r²SCAN+rVV10 gives Cs2Y2ZrSe6 (C2/m) a formation energy of -1.93 eV per atom.
r²SCAN predicts that rubidium gadolinium bis(molybdate) (RbGdMo2O8) (P-3m1) has an electron mass (in the ab plane) of 1.1 m_e and an electron mass (along c) of 6.5 m_e.
r²SCAN predicts that CaLaIr2Ga (Imm2) has an elastic constant (C11) of 178 GPa, an elastic constant (C12) of 98.5 GPa, an elastic constant (C13) of 72.3 GPa, an elastic constant (C22) of 195 GPa, an elastic constant (C23) of 53.3 GPa and an elastic constant (C33) of 142 GPa.
r²SCAN+rVV10 gives KCmS2 (R-3m) an electron mass (in the ab plane) of 0.62 m_e and an electron mass (along c) of 0.81 m_e.
r²SCAN predicts that RhAg2Ga8 (C2/m) has a formation energy of -0.11 eV per atom.
HSE06 predicts that Cs2AuF4 (P4/mmm) has a calculated band gap of 2.90 eV.
r²SCAN+rVV10 gives Ba2Ca2BiSbO (I4mm) a shear modulus of 28.5 GPa, a Young's modulus of 70.3 GPa, a Poisson ratio of 0.23, a density of 5.46 g/cm³, a hydrostatic bulk modulus of 43.5 GPa and a universal anisotropy index of 0.72.
r²SCAN gives Mg2CrPd8 (C2/m) a mean Bader basin volume (Mg) of 5.4 Å³, a mean Bader basin volume (Cr) of 11.0 Å³ and a mean Bader basin volume (Pd) of 18.1 Å³.